First-principles data

zinc-blende aluminium phosphide / PBEsol / maximum phonon frequency at Γ (simulation cell) 435.1 cm⁻¹
cubic InAl3As4 (space group P-43m) / PET-OMat-S (machine-learned potential) / maximum phonon frequency at Γ (simulation cell) 350.9 cm⁻¹
tetragonal La6In8GaGe (space group I4/m) / PET-OMAD-S (machine-learned potential) / maximum phonon frequency at Γ (simulation cell) 185.9 cm⁻¹ / energy relative to the composition-weighted average of La3In4Ge and La3In4Ga in their I4/mcm forms -22.86 meV/atom
tetragonal Na4ZnHg3As4 (space group I-42m) / PBEsol / maximum phonon frequency at Γ (simulation cell) 182.0 cm⁻¹ / energy relative to the composition-weighted average of NaZnAs and NaHgAs in their P4/nmm forms 8.790 meV/atom
zinc-blende ScN (space group F-43m) / MS2 / maximum phonon frequency at Γ (simulation cell) 609.0 cm⁻¹
rhombohedral Si2Ge3C3 (space group R3m) / optB88-vdW / maximum phonon frequency at Γ (simulation cell) 647.4 cm⁻¹ / energy relative to the composition-weighted average of Si5C3 and Ge5C3 in their P-43m forms 45.76 meV/atom
Ga6TeSe2S3, two-dimensional (2D) nanosheet / MACE-MPA-0 (machine-learned potential) / maximum phonon frequency at Γ (simulation cell) 291.7 cm⁻¹
tetragonal AlGaP2 (space group P-4m2) / PBEsol / maximum phonon frequency at Γ (simulation cell) 433.8 cm⁻¹ / energy relative to the composition-weighted average of GaP and AlP in their F-43m forms 4.204 meV/atom
tetragonal NaLi2CuTiSe4 (space group P-42m) / PBE / maximum phonon frequency at Γ (simulation cell) 393.1 cm⁻¹
In4Sn3Pb (space group I-42m) / MACE-MPA-0 (machine-learned potential) / maximum phonon frequency at Γ (simulation cell) 124.3 cm⁻¹ / energy relative to the composition-weighted average of InSn and InPb in their I-4m2 forms -0.584 meV/atom
BaTe2S (space group P-421m) / r²SCAN / maximum phonon frequency at Γ (simulation cell) 310.6 cm⁻¹
SrTiO3 (space group R3m) / PBE / maximum phonon frequency at Γ (simulation cell) 807.2 cm⁻¹
trigonal Li4Fe4S4TeSe3 (space group P3m1) / SevenNet-0 (machine-learned potential) / maximum phonon frequency at Γ (simulation cell) 358.1 cm⁻¹ / energy relative to the composition-weighted average of LiFeSSe and LiFeSTe in their P3m1 forms 8.007 meV/atom
AgBF4 (space group Cmcm) / r²SCAN / maximum phonon frequency at Γ (simulation cell) 1069 cm⁻¹
orthorhombic Sc2AlInN4 (space group Pmm2) / PET-OMAD-S (machine-learned potential) / maximum phonon frequency at Γ (simulation cell) 658.1 cm⁻¹
tetragonal ScAlN2 (space group P4/mmm) / MACE-MPA-0 (machine-learned potential) / maximum phonon frequency at Γ (simulation cell) 553.1 cm⁻¹ / energy relative to the composition-weighted average of ScN and AlN in their Fm-3m forms 198.2 meV/atom